First-principles data

formula, system, theory, remark, result
gaseous ZnCl(OiPr)⁻, "doublet, anion of: chloro(isopropoxo)zinc", ωB97X-D3(BJ), -, ZPE correction 2.667 eV
otherwise H-terminated 4H-SiC(0001), "reaction C2H2(g) → C2H2* (addition to dangling bonds; one C atom bonds to each site) at two neighbouring top atoms (bare Si and bare Si), 0.98 nm² surface cell", r2SCAN+rVV10, this method missed its lab check on barriers; a spin crossing wasn't calculated; no saddle was found, activation energy from the start of the reaction path 0.00 eV
gaseous 4-methylamino-3-penten-2-one (Hacnac), "C atom (bonded to N and 2 C), free molecule", r2SCAN ΔSCF on r2SCAN+rVV10 geometries, -, "C 1s CEBE (vs. vacuum, calibrated to one measured line) 291.77 eV; C 1s binding energy shift relative to C bonded to 4 H in gas-phase CH4 0.93 eV; C 1s CLS in the initial-state approximation, relative to C bonded to 4 H in an isolated CH4 molecule 2.27 eV; screening contribution to the C 1s binding energy shift with respect to C bound to 4 H atoms in gaseous CH4 -1.34 eV"
bare molybdenum(110), "reaction Mo(CO)6 → Mo(CO)5* + CO* at a full inhibitor layer of pyridine (bound by pyridine → C5H4N* + ½ H2; 4.6 per nm²), less one molecule per cell,, 1.54 nm² supercell", optB88-vdW//r2SCAN+rVV10, not checked against measurements; the top may be a constrained point on the way into the layer, "E_TS relative to the separated reactants -0.22 eV; shift of the transition-state energy by the inhibitor, inhibited less uninhibited surface, each at its best site 4.10 eV"
amorphous In-Ga-Zn oxide (In:Ga:Zn = 1:1:4), "Zn atom (bonded to 4 O; 2.73 Å from the defect) at interstitial H (charge +1; as a hydroxyl; nearest metals Zn at 2.5 Å, Zn at 2.5 Å, Zn at 2.6 Å, Zn at 2.7 Å and Ga at 3.2 Å)", DFT-r2SCAN, "not checked against measurements; a learned potential made the glass; without the cell's charged background, about 0.2 eV higher per unit of positive charge; with the core hole its sign may differ", initial-state Zn 1s core-level binding energy shift relative to the Zn average in the defect-free film 0.03 eV; initial-state Zn 1s core-level shift (CLS) from the same atom's binding energy in the pristine structure 0.12 eV
the aqueous cleavage of the B-O bond of B(OH)2-OSi(OH)3 (a cluster model of borosilicate glass) by HF with acetic acid, "3 further explicit waters, etchant at 1 mol/L, its parts already together, associative path", ωB97M-V/SMD//B3LYP-D4, this method missed its lab check, "largest free energy barrier at 25 °C measured from the reactants or any preceding minimum 40.4 kJ mol⁻¹; log10 k (Eyring, per bond, k in s⁻¹, 25 °C, 1 M preassociated etchant) 5.7"
CH2CH(CH2)O adsorbed on Ir(211), -, rev-vdW-DF2, -, "nearest surface Ir distance from adsorbate C 2.08 angstrom; nearest surface Ir distance from adsorbate O 1.93 angstrom; r_max(C–H), adsorbate-internal bonds 1.11 angstrom; intra-adsorbate C–C bond length 1.53 angstrom; C–O bond distance in the adsorbate 1.43 angstrom"
aqueous cleavage of the B-O bond of [B(OH)F2-OSiH3]⁻ (a cluster model of borosilicate glass) by HF, "3 additional explicit water molecules, 1 M etchant, dissociative pathway", DLPNO-CCSD(T)/CBS//B3LYP-D4 plus ωB97M-V/SMD solvation, this method missed its lab check, "free energy of the pre-reaction complex with respect to the isolated reactants at 25 °C 15.5 kJ mol⁻¹; Gibbs energy of the first transition state relative to the separated reactants (B-O breaks and H transfer, 25 °C) 73.4 kJ/mol; ΔG of INT relative to isolated reactants at 25 °C (bond broken, vacated site empty) 67.3 kJ mol⁻¹; G(product complex) − G(separated reactants) at 25 °C 0.8 kJ mol⁻¹"